Cs₂SeI₄ (I4/mmm)
functional: DFT-HSE06
remark: without LO-TO splitting
highest zone-center phonon: 138 cm⁻¹